{"compound": "CsAsPo2", "space_group": "R-3m", "method": "HSE06", "theoretical direct gap E_g^dir [eV]": 0.62, "theoretical SOC-corrected band gap [eV]": 0.00}
{"compound": "ScRbF4", "space_group": "Cmcm", "method": "HSE06", "theoretical direct gap E_g^dir [eV]": 8.58, "theoretical SOC-corrected band gap [eV]": 8.53}
{"compound": "Tl2NiHfO6", "space_group": "R3", "method": "HSE06", "theoretical direct gap E_g^dir [eV]": 2.03, "theoretical SOC-corrected band gap [eV]": 1.81}
{"compound": "Bi4Sc2Ba3", "space_group": "C2/m", "method": "HSE06", "theoretical direct gap E_g^dir [eV]": 0.45, "theoretical SOC-corrected band gap [eV]": 0.11, "theoretical E_g^dir (with SOC) [eV]": 0.31}
{"compound": "IrCoCa2O6", "space_group": "P-1", "method": "HSE06", "theoretical direct gap E_g^dir [eV]": 1.47}
{"compound": "Bi6O7Cl3F", "space_group": "Pnma", "method": "HSE06", "theoretical direct gap E_g^dir [eV]": 3.99, "theoretical SOC-corrected band gap [eV]": 3.41, "theoretical E_g^dir (with SOC) [eV]": 3.48}
{"compound": "C5H7N9", "space_group": "Pc", "method": "HSE06", "theoretical direct gap E_g^dir [eV]": 4.77, "theoretical SOC-corrected band gap [eV]": 4.75}
{"compound": "lithium titanosilicate", "space_group": "P4/nmm", "method": "HSE06", "theoretical direct gap E_g^dir [eV]": 5.59, "theoretical SOC-corrected band gap [eV]": 5.25}
{"compound": "PtAgRbBr6", "space_group": "P312", "method": "r²SCAN+rVV10", "theoretical direct gap E_g^dir [eV]": 1.23, "theoretical SOC-corrected band gap [eV]": 1.15}
{"compound": "Tl3Pr2TmTe6", "space_group": "C2/m", "method": "HSE06", "remark": "4f levels left out", "theoretical direct gap E_g^dir [eV]": 1.62, "theoretical SOC-corrected band gap [eV]": 0.82, "theoretical E_g^dir (with SOC) [eV]": 1.43}
{"compound": "Pb2Cm2O7", "space_group": "Fd-3m", "method": "r²SCAN", "theoretical direct gap E_g^dir [eV]": 0.70}
{"compound": "Cd2ULaSb2O2", "space_group": "P4mm", "method": "HSE06", "theoretical direct gap E_g^dir [eV]": 0.68}
{"compound": "MnCu2K2Br6", "space_group": "C2/m", "method": "HSE06", "theoretical direct gap E_g^dir [eV]": 3.03}
{"compound": "C4H11NO3S", "space_group": "P21/c", "method": "HSE06", "theoretical direct gap E_g^dir [eV]": 7.57, "theoretical SOC-corrected band gap [eV]": 7.51}
{"compound": "UCaRbCl6", "space_group": "P-31c", "method": "HSE06", "theoretical direct gap E_g^dir [eV]": 3.37}
{"compound": "osmium trioxide difluoride", "space_group": "P21/c", "method": "HSE06", "theoretical direct gap E_g^dir [eV]": 3.86, "theoretical SOC-corrected band gap [eV]": 3.71, "theoretical E_g^dir (with SOC) [eV]": 3.76}